We ran DFT (r2SCAN) on Sr3Mg2Ag4 in C2/m and found that its first-neighbor distance r(Mg–Ag) is 2.78 Å and its first-neighbor distance r(Sr–Ag) is 3.27 Å.
We ran DFT (r2SCAN) on Ti2PdC in P63/mmc and found that its first-neighbor distance r(Ti–C) is 2.11 Å and its first-neighbor distance r(Ti–Pd) is 2.74 Å.
We ran r²SCAN+rVV10 on AgBSe2 in #2 and found that its first-neighbor distance r(B–Se) is 1.89 Å and its first-neighbor distance r(Ag–Se) is 2.65 Å.
When HfBa2P2N6 in #166 is calculated with DFT (r2SCAN), the first-neighbor distance r(P–N) is 1.57 Å, the first-neighbor distance r(Hf–N) is 2.18 Å and the first-neighbor distance r(Ba–N) is 2.94 Å.
We ran DFT (r2SCAN) on Pt5PdP in #123 and found that its first-neighbor distance r(Pt–P) is 2.42 Å and its first-neighbor distance r(Pd–Pt) is 2.76 Å.
We ran DFT (r2SCAN) on Sc2TiRh3 in Cmmm and found that its first-neighbor distance r(Ti–Rh) is 2.65 Å and its first-neighbor distance r(Sc–Rh) is 2.74 Å.
When Ba3Al4 in Immm is calculated with DFT (r2SCAN), the closest Al–Al contact distance is 2.65 Å and the first-neighbor distance r(Ba–Al) is 3.58 Å.
When Co2MnSc6 in #71 is calculated with DFT (r2SCAN), the closest Co–Co contact distance is 2.20 Å, the first-neighbor distance r(Sc–Co) is 2.50 Å, the first-neighbor distance r(Mn–Co) is 2.81 Å and the first-neighbor distance r(Sc–Mn) is 2.86 Å.